First-principles data

Nb3S4Se2 (P3m1)
functional: r2SCAN+D3(BJ)
remark: doubtful
lattice constant c: 19.05 Å

CdAl4Sb4Te (R3m, #160)
functional: PET-OMAD-S (machine-learned potential)
shear modulus (Hill average): 26.20 GPa
Young's modulus (Hill average): 66.84 GPa
elastic constant C11: 89.07 GPa
elastic constant C12: 31.41 GPa
elastic constant C13: 27.66 GPa
elastic constant C33: 94.85 GPa

HfSiSe (P4/nmm, #129), (100) in-plane biaxial strain of -1%
functional: r2SCAN
remark: without LO-TO splitting
highest zone-center phonon frequency: 345 cm⁻¹

CuAu-type CuInS2
functional: r2SCAN0
reflectance at 589 nm: 23.18 %
refractive index at 589 nm: 2.856
extinction coefficient at 589 nm: 0.037
refractive index at 193 nm: 2.951
extinction coefficient at 193 nm: 1.329
experiment: CuInS2 (chalcopyrite, I-42d): refractive index 2.6

Ni2W2S3Se5 (P3m1, #156), in the Sn2W2S3Se5 lattice
functional: r2SCAN+rVV10
mean distance to the nearest neighbour: 2.439 Å
mean distance from the Ni site to its 6 nearest neighbours: 2.378 Å

Sr2BiI (P4/mmm, #123)
functional: LDA
remark: doubtful: it includes the strain energy of another functional's geometry
formation energy: -1.39 eV per atom

Nb4GaC2 (R-3m, #166)
functional: HSE06
formation energy: -0.63 eV per atom

SrMoS3 (Pm-3m, #221), at p = 4.5 GPa
functional: HSE06
volume: 20.3 Å³ per atom

SiC (P-4m2, #115), (001) biaxial strain, ε_∥ = +1%, ε_⊥ = 0
functional: GFN1-xTB (tight binding)
density of states within about 0.2 eV of the Fermi level: 0.357 states/eV per atom
energy relative to the unstrained cell: 2.519 meV/atom
mean in-plane stress, positive in tension: 3.218 GPa

MgHfN2 (P3m1, #156)
functional: PET-OMAD-S+D3(BJ) (machine-learned potential)
shear modulus (Hill average): 49.42 GPa
Young's modulus (Hill average): 136.1 GPa
elastic constant C11: 357.1 GPa
elastic constant C12: 125.1 GPa
elastic constant C13: 79.93 GPa
elastic constant C33: 377.5 GPa

scheelite LuNbO4 (I41/a, #88)
functional: AM05
calculated band gap: 3.79 eV

HfRhPdZn (I-4m2, #119)
functional: PBEsol
density of states within about 0.2 eV of the Fermi level: 0.318 states/eV per atom
mean Fermi velocity: 6.424 10⁵ m/s

B8 BaO, in the RaO lattice
functional: r2SCAN
hole mass (harmonic mean over directions): 0.934 m_e
median energy of the optical transitions: 7.437 eV

LaGa6Al (P4/mmm, #123), uniaxial strain ε = +2% along [110]
functional: r2SCAN
volume: 19.9 Å³ per atom

C5H9NO3S (P1, #1)
functional: SCAN
calculated band gap: 4.57 eV

PVO4 (Cmcm, #63)
functional: PBEsol
net magnetic moment: 0.33 μB per atom

alpha-BaCu2Se2, (001) in-plane biaxial strain of -1.2%
functional: r2SCAN
mean electron effective mass: 0.22 electron masses

GeHfO3 (Pm-3m, #221), at p = 3 GPa
functional: r2SCAN
remark: doubtful
hole mass (harmonic mean over directions): 1.639 m_e

anorpiment (As2S3) (P-1), at 0.5 GPa
functional: rev-vdW-DF2
mean electron effective mass: 0.58 electron masses

W2Au (C2/m, #12)
functional: PET-OMat-S (machine-learned potential)
formation energy: 0.35 eV per atom

TiTa2Mo (Immm)
functional: PBEsol
density of states within about 0.2 eV of the Fermi level: 1.129 states/eV per atom
mean Fermi velocity: 4.054 10⁵ m/s
shear modulus (Hill average): 72.49 GPa
Young's modulus (Hill average): 193.2 GPa
Poisson's ratio (Hill average): 0.332
longitudinal speed of sound in a polycrystal: 4.787 km/s

MgHg2Zn3Se6 (Pmm2, #25)
functional: r2SCAN
onset of strong absorption (10 per μm): 2.332 eV
reflectance at 589 nm: 25.19 %
refractive index at 589 nm: 2.992
extinction coefficient at 589 nm: 0.248
refractive index at 193 nm: 1.993
extinction coefficient at 193 nm: 1.801

Cr2MoTe6 (C2/m)
functional: r2SCAN+rVV10
remark: doubtful
formation energy: -0.27 eV per atom

HfZrAsP (P-6m2, #187)
functional: r2SCAN
lattice constant a: 3.737 Å
lattice constant c: 12.63 Å
density: 8.168 g/cm³
mean distance to the nearest neighbour: 2.624 Å